Crystal  Symmetry  Functional  Result
Ga3AuPd4Ba2  P-4m2  r²SCAN  Au NQCC (absolute value) 105 MHz; highest nuclear quadrupole resonance frequency of gold 52.6 MHz
Ir2Fe  C2/m  r2SCAN + SOC  Fe orbital moment for magnetization along [1 0 −0.14] 0.092 μB; m_orb(Fe) for M ∥ b 0.089 μB